First-principles data

At the optB86b-vdW level, a bilayer of α-In2Se3 (fourfold side up) on α-In2Se3 (fourfold side down) in AbBcA AcBbA stacking (under a vertical pressure of 8 GPa, sites lettered from the bottom, anions in capitals) (remark: not checked against measurements; rough, as the gap is nearly or fully closed; a layer's own planes slip at some shifts, so it may keep its form only by symmetry; the stacking is a saddle in r2SCAN+rVV10 once the layers' own planes may shear; sensitive to the choice of valence shells) shows an energy (enthalpy) relative to AbBcA BaCcB stacking of 697.72 meV per unit cell and an interlayer distance between facing atomic planes of 3.118 Å.